Simulation summary

r²SCAN run on Zr3SnO8 [P-43m, #215] finished: shear modulus G = 45 GPa, elastic modulus = 126 GPa
r²SCAN run on MoRe7Al4 [P4mm, #99] finished: shear modulus G = 137 GPa, elastic modulus = 351 GPa
r²SCAN run on Na2Lu4Si9ON16 [Cm, #8] finished: shear modulus G = 102 GPa, elastic modulus = 259 GPa
r²SCAN run on olivine-type Ca2SiS4 finished: shear modulus G = 21 GPa, elastic modulus = 54 GPa
r²SCAN run on ZnGaAlO4 [P4122] finished: shear modulus G = 98 GPa, elastic modulus = 254 GPa
r²SCAN run on Cu2InGaPb4 [Ima2, #46] finished: shear modulus G = 13 GPa, elastic modulus = 35 GPa
r²SCAN run on Ti4Zn2O [Fd-3m, #227] finished: shear modulus G = 72 GPa, elastic modulus = 187 GPa
r²SCAN run on NbMo6S8 [P1, #1] finished: shear modulus G = 41 GPa, elastic modulus = 104 GPa
r²SCAN run on FeV2O4 [Fd-3m] finished: shear modulus G = 68 GPa, elastic modulus = 182 GPa
r²SCAN+rVV10 run on BaScPt3 [P-3m1, #164] finished: shear modulus G = 34 GPa, elastic modulus = 92 GPa
r²SCAN run on SrCdB8O14 [Pmn2_1, #31] finished: shear modulus G = 120 GPa, elastic modulus = 283 GPa
r²SCAN+rVV10 run on La4Se [P4/nmm, #129] finished: shear modulus G = 25 GPa, elastic modulus = 62 GPa
r²SCAN+rVV10 run on Y6ZrTe7 [R-3, #148] finished: shear modulus G = 25 GPa, elastic modulus = 68 GPa
r²SCAN run on NaMnAlO4 [Pmmn, #59] finished: shear modulus G = 55 GPa, elastic modulus = 139 GPa
r²SCAN run on V3AlC2 [P6_3/mmc, #194] finished: shear modulus G = 163 GPa, elastic modulus = 389 GPa
r²SCAN run on TiO2 [Pm-3m, #221] finished: shear modulus G = 42 GPa, elastic modulus = 114 GPa; vs measured: TiO2 (P42/mnm): shear modulus 111.5 GPa (polycrystal, 298 K, density 4250 kg/m3, read from graph), Young's modulus 273 GPa (density 4200 kg/m3, read from graph)